{"compound": "α-cristobalite SiO2(101) surface with 4.9 single silanol groups per nm²", "system": "band of the C-H stretch of CH2 bonded to C and N (the lower in wavenumber of 2 such; one mode per cell) at the reacting site before the step O-Hf(NEtMe)(OH)2* + H2O → O-Hf(OH)3* + HNEtMe (earlier: Hf(NEtMe)4 binds at O-H and loses NEtMe as HNEtMe, then H2O replaces the grafted group's NEtMe with OH, releasing HNEtMe (twice)), 1.6 nm² supercell", "method": "rev-vdW-DF2", "remark": "not checked against measurements", "infrared intensity (per cell, field normal to the surface) [km/mol]": 37}
{"compound": "β-Si3N4(0001) with 6.0 NH2 and 6.0 NH per nm²", "system": "band of the symmetric Si-O stretch of O bonded to C and Si (mixed with the motion of the slab's own bonds; the lower in wavenumber of 2 such; one mode per cell) at the reacting site after the step N-H* + Si(nPr)(OMe)3 → N-Si(nPr)(OMe)2* + MeOH, 1.5 nm² cell", "method": "rev-vdW-DF2", "remark": "not checked against measurements; the product may have lower forms; less sure, as it couples to atoms that were held", "infrared intensity (per cell, field normal to the surface) [km/mol]": 3.4}